Calculated properties

Compound, Space group, System, Theory, Remark, Highest zone-center phonon frequency [cm⁻¹]
AuAs, Cmcm, -, BEEF-vdW, without LO-TO splitting, 158
tetragonal TaRhNiAu, "I-4m2, tetragonal", -, r²SCAN, without LO-TO splitting, 200
monoclinic ZnCd5S4Se2, "Cm, monoclinic", -, GGA-PBEsol, without LO-TO splitting, 294
rhombohedral Cu2STe, "R3m, rhombohedral", -, r²SCAN, without LO-TO splitting, 329
monoclinic TiSnPtSe6, "Cm, monoclinic", -, r²SCAN+D3(BJ), without LO-TO splitting, 308
Cu3TaS3Te, R3m, +1.12% shear strain between [0001] and [1-100], PET-MAD-S 1.6 (machine-learned potential), without LO-TO splitting, 417
rhombohedral InCu2Sn4, "R-3m, rhombohedral", -2% biaxial strain in the (11-20) plane, PET-OMAD-S (machine-learned potential), without LO-TO splitting, 175
orthorhombic Rh3PtAl4, "Pmmm, orthorhombic", at 3 GPa, MACE-MPA-0 (machine-learned potential), without LO-TO splitting, 323
orthorhombic LaYGa2, "Amm2, orthorhombic", -, GGA-PBEsol, without LO-TO splitting, 202
tetragonal Ba2OTe, "P4/nmm, tetragonal", -, GGA-PBEsol, without LO-TO splitting, 378
orthorhombic Cd3MgSeTe3, "Pmm2, orthorhombic", -, GGA-PBEsol, without LO-TO splitting, 255
tetragonal Sr3Sc2Au2O5Se2, "I4/mmm, tetragonal", -, MACE-MPA-0 (machine-learned potential), without LO-TO splitting, 708
monoclinic Sr2PdIn3, "Cm, monoclinic", -, GGA-PBEsol, without LO-TO splitting, 149
trigonal Ti6O, "P-31m, trigonal", +2% biaxial strain in the (11-20) plane, HSE06, without LO-TO splitting, 498
Ba4SrAu2S7O, Cm, -, HSE06, without LO-TO splitting, 496
orthorhombic LaYMn2Co2P4, "C222, orthorhombic", -, GGA-PBEsol, without LO-TO splitting, 432